Compound  System  Method  Remark  Change in n-type Schottky barrier height (doped − undoped) [eV]
substitutional Sn on the Si site at the Ti5Si3(0001)/Si(111) interface  incorporated dose: 1.95x10^14 at/cm2  DFT (r2SCAN)  another sort of site lies lower; a lone dopant may differ; an idealized interface; this method failed its lab check  -0.11
platinum substitution for cobalt at the type B interface between CoSi2(111) and Si(111)  incorporated dose: 1.95x10^14 at/cm2  hybrid DFT (HSE06)  an idealized interface; the same calculation in r2SCAN failed its lab check  -0.18
Pd(001)/GaN(0001) interface with Mg on the Ga site  incorporated dose: 1.42x10^14 at/cm2  DFT (r2SCAN)  a lone dopant may differ; an idealized interface; this method failed its lab check on Si and Ge  0.14
substitutional In on the Si site at the Ti5Si3(10-11)/Si(001) interface  incorporated dose: 0.56x10^14 at/cm2  DFT (r2SCAN)  another sort of site lies lower; an idealized interface; this method failed its lab check  0.11
arsenic replacing silicon at the interface between Pt2Si(001) and Si(001)  incorporated dose: 1.69x10^14 at/cm2  hybrid DFT (HSE06)  the Fermi level reaches a band edge; an idealized interface; the same calculation in r2SCAN failed its lab check  -0.29
Si→Sb substitution at the CoSi2(001)/Si(001) interface (0.5 ML Co model)  incorporated dose: 0.84x10^14 at/cm2  DFT (r2SCAN)  an idealized interface; this method failed its lab check  -0.01
selenium replacing germanium at the interface between NiGe(001) and Ge(001)  incorporated dose: 1.03x10^14 at/cm2  DFT (r2SCAN)  a nearly equal site gives another shift; the Fermi level reaches a band edge; an idealized interface; this method failed its lab check  -0.13
Sn in place of Ge at the interface of NiGe(101) on Ge(111)  1.79×10¹⁴ per cm²  hybrid DFT (HSE06)  a coarse k-mesh; an idealized interface; the same calculation in r2SCAN failed its lab check  -0.01